DFT results

crystal & system & functional & result \\
\hline
gas-phase protonolysis TS for Si(OCH$_{3}$)$_{4}$ + N$_{2}$H$_{4}$ → Si(NHNH$_{2}$)(OCH$_{3}$)$_{3}$ + CH$_{3}$OH & via the spin-singlet route & ωB97X-D3(BJ) & magnitude of the imaginary wavenumber 1111 cm^-1; q$_{Hirshfeld}$ (first reactant fragment) -0.15 e \\
the transition state of the gas-phase oxidative addition IrCl3 + HI → IrHCl3I & triplet path & ωB97X-D3(BJ) & magnitude of the imaginary wavenumber 620 cm^-1; q$_{Hirshfeld}$ (first reactant fragment) -0.24 e; summed atomic spin populations Σρ_spin of the reactant 1 fragment 2.00 \\
BBr$_{3}$ + BCl$_{3}$ → BBr$_{2}$Cl + BBrCl$_{2}$ TS (ligand exchange, gas phase) & step 2 of the 2-step singlet mechanism & ωB97X-D3(BJ) & magnitude of the imaginary wavenumber 213 cm^-1; q$_{Hirshfeld}$ (first reactant fragment) 0.00 e \\
transition state of the gas-phase oxidative addition Ir(acac) + CH4 → IrH(acac)(CH3) & singlet path, step 2 of 2; acac: acetylacetonate & ωB97X-D3(BJ) & magnitude of the imaginary wavenumber 344 cm^-1; q$_{Hirshfeld}$ (first reactant fragment) -0.03 e \\
the transition state of the gas-phase oxidative addition Pt(CH2CHCH2)2 + GeH4 → PtH(CH2CHCH2)2(GeH3) & singlet path & ωB97X-D3(BJ) & magnitude of the imaginary wavenumber 69 cm^-1; q$_{Hirshfeld}$ (first reactant fragment) 0.02 e \\
the transition state of the gas-phase abstraction MoH2(EtCp)2 + CH3 → MoH2(cyclo[C(CH2CH2)CHCHCHCH])(EtCp) + CH4 & doublet path & ωB97X-D3(BJ) & magnitude of the imaginary wavenumber 1855 cm^-1; q$_{Hirshfeld}$ (first reactant fragment) 0.03 e; summed atomic spin populations Σρ_spin of the reactant 1 fragment 0.51 \\
gas-phase protonolysis TS for Rh(CH$_{3}$O)F$_{5}$ + CH$_{3}$OH → Rh(CH$_{3}$O)$_{2}$F$_{4}$ + HF & reaction path with 2S+1 = 2 & ωB97X-D3(BJ) & magnitude of the imaginary wavenumber 693 cm^-1; q$_{Hirshfeld}$ (first reactant fragment) -0.16 e; summed atomic spin populations Σρ_spin of the reactant 1 fragment 1.02 \\
transition state of the gas-phase silylation MoH2(EtCp)2 + SiH4 → MoH(EtCp)2(SiH3) + H2 & via the spin-singlet route & ωB97X-D3(BJ) & magnitude of the imaginary wavenumber 1008 cm^-1; r(H–Si) for the extra bond linking the two reactants 1.78 Å; Mayer bond index of the additional H–Si bond joining the two reactants 0.25; q$_{Hirshfeld}$ (first reactant fragment) 0.41 e \\